DFT results

Task: estimate the dielectric-dependent r²SCAN hybrid on r²SCAN geometries result for the threading edge dislocation (TED) in GaN [P6$_3$mc] (Burgers vector 1/3⟨11-20⟩, line along [0001], glide plane (1-100), core structure: 5/7 ring, dipole array with cores 17 Å apart) (remark: the same calculation in HSE06 missed its lab check).
Answer: highest filled level above the bulk valence band (with a bulk gap of 3.7 eV) 1.30 eV and lowest empty level above the bulk valence band (with a bulk gap of 3.7 eV) 3.50 eV

Task: estimate the HSE06 on r²SCAN geometries result for 90° Shockley partials in InP [F-43m] (Burgers vector 1/6⟨112⟩, line along ⟨110⟩, glide plane (111), core structure: glide set, with the double-period reconstruction, dipole array with cores 20 Å apart) (remark: this method missed its lab check).
Answer: highest filled level above the bulk valence band (over both cores, with a bulk gap of 1.36 eV) 0.51 eV and lowest empty level above the bulk valence band (over both cores, with a bulk gap of 1.36 eV) 1.35 eV

Q: What does HSE06 on r²SCAN geometries give for 90° Shockley partials in AlSb [F-43m] (Burgers vector 1/6⟨112⟩, line along ⟨110⟩, glide plane (111), core structure: glide set, with the single-period reconstruction, dipole array with cores 21 Å apart) (remark: this method missed its lab check; the cell has little or no gap, so it may not be converged; an electronic state is unsure)?
A: The highest filled level above the bulk valence band (over both cores, with a bulk gap of 1.79 eV) is 0.34 eV and the lowest empty level above the bulk valence band (over both cores, with a bulk gap of 1.79 eV) is 0.45 eV.

Task: estimate the dielectric-dependent r²SCAN hybrid on r²SCAN geometries result for the undissociated basal screw dislocation in ZnO [P6$_3$mc] (Burgers vector 1/3⟨11-20⟩, line along ⟨11-20⟩, core structure: shuffle set, in the middle of a six-membered ring, dipole array with cores 16 Å apart) (remark: the same calculation in HSE06 missed its lab check).
Answer: highest filled level above the bulk valence band (with a bulk gap of 3.36 eV) 0.02 eV and lowest empty level above the bulk valence band (with a bulk gap of 3.36 eV) 3.28 eV